Computed values

r2SCAN gives Ta5Nb6Pt (Immm) a product of resistivity and electron mean free path along the least favourable axis of 9.61 ×10⁻¹⁶ Ω m².

r2SCAN predicts that NbVNi6 (Pmm2) has a N(E_F) of 0.76 per eV per atom.

r2SCAN+rVV10 predicts that tetragonal K2NbCl6 (P4/mnc) has a minimum niobium–chlorine bond distance d_min of 2.41 Å and a minimum potassium–chlorine bond distance d_min of 3.22 Å.

r2SCAN gives tetragonal RhPt2Ag (P4/mmm) a R(450 nm) of 66 %, a R(550 nm) of 70 %, a R(633 nm) of 72 % and a R(650 nm) of 72 %.

r2SCAN predicts that rhombohedral ScAl(BO3)2 (R-3) has an elastic shear modulus of 112 GPa, a modulus of elasticity in tension of 284 GPa, a Poisson's ratio of 0.26, a density of 3.53 g cm⁻³, a bulk modulus of 194 GPa and a Ranganathan–Ostoja-Starzewski anisotropy index of 0.75.

Measurements on WO3 (monoclinic, P21/c) find a band gap of 2.8 eV. GW (G0W0 from r2SCAN) gives monoclinic WO3 (P2_1/c) a computed E_gap of 3.29 eV.

r2SCAN predicts that rhombohedral ScNi9In2 (R-3m) has a product of resistivity and electron mean free path along the least favourable axis of 12.6 ×10⁻¹⁶ Ω m² and a spin polarisation of the current of 14 %.

HSE06 gives monoclinic RaCr(PO4)2 (C2/m) a computed min. direct gap of 1.90 eV and a computed band gap with SOC of 1.80 eV.

r2SCAN predicts that monoclinic Sr2PtSbO6 (C2/m) has a minimum antimony–oxygen bond distance d_min of 1.94 Å, a minimum platinum–oxygen bond distance d_min of 1.95 Å and a minimum strontium–oxygen bond distance d_min of 2.44 Å.

r2SCAN predicts that monoclinic Ca3Mg2Rh (C2/c) has a formation energy per atom of -0.18 eV/atom.

r2SCAN gives orthorhombic TiCoZn (Cmcm) a ħω_p of 3.58 eV, a root-mean-square Fermi velocity of 3.52 ×10⁵ m/s, a ρ_0 × λ of 14.5 ×10⁻¹⁶ Ω m², a lowest plasma frequency ω_p of 2.55 eV, a Drude plasma energy (maximum over directions) of 4.18 eV and a best-axis ρλ of 11.2 ×10⁻¹⁶ Ω m².

HSE06 gives Rb5K3H8 (R-3m) a computed E_gap of 3.98 eV.